Simulation summary

ordered Mo₀.₇₅W₀.₂₅S₂ in Imm2, no. 44, -0.75% uniaxial strain along [001] | DFT-PBE | hole effective mass m_h* harmonically averaged over directions: 0.686 m0
P-AuBr, +2.4% biaxial strain in the (001) plane | PBE+D3(BJ) | hole effective mass m_h* harmonically averaged over directions: 0.661 m0 | E(ε) − E(0): 2.157 meV atom⁻¹ | mean in-plane normal stress in the tension-positive convention: 0.505 GPa
ordered PbS₀.₅Te₀.₅ in Pmm2, no. 25, +3% biaxial strain in the (100) plane, other dimensions held | GLLB-SC | hole effective mass m_h* harmonically averaged over directions: 0.194 m0
Pb₃HfTi₂O₉ in P3̄m1, no. 164 | DFT-r2SCAN | hole effective mass m_h* harmonically averaged over directions: 0.495 m0
HgZn4S5 in I-4m2 | DFT-PBE | hole effective mass m_h* harmonically averaged over directions: 0.331 m0
Ca₃SnSe₄ in Pmmm, no. 47 | DFT-PBEsol | hole effective mass m_h* harmonically averaged over directions: 0.252 m0 | isotropic shear modulus μ (Hill approximation): 31.25 GPa | Hill Young's modulus E_H: 78.17 GPa | Poisson's ratio (Voigt–Reuss–Hill average): 0.251 | polycrystalline longitudinal sound velocity: 4.587 km/s
SnZnO₂ in P4mm, no. 99 | GLLB-SC (remark: doubtful) | hole effective mass m_h* harmonically averaged over directions: 0.913 m0
ordered MoS₀.₂₅Se₁.₇₅ in Pm, no. 6, -2.4% uniaxial strain along [100] | GFN1-xTB (tight binding) (remark: doubtful: it relaxed to a cell whose proportions differ from the given one's by over 8%) | hole effective mass m_h* harmonically averaged over directions: 1.292 m0 | E(ε) − E(0): 4.552 meV atom⁻¹ | uniaxial stress (tension positive): -3.109 GPa
Sc3InAl2N6 in Amm2 | DFT-r2SCAN | hole effective mass m_h* harmonically averaged over directions: 0.438 m0
ordered PbS₀.₂Te₀.₈ in I4/mmm, no. 139, at 0.5 GPa | SCAN | hole effective mass m_h* harmonically averaged over directions: 0.122 m0
Ag6Cl5I in Cmmm | DFT-PBE | hole effective mass m_h* harmonically averaged over directions: 0.496 m0
MgZnAl4O8 in F-43m | DFT-PBE (remark: doubtful) | hole effective mass m_h* harmonically averaged over directions: 1.066 m0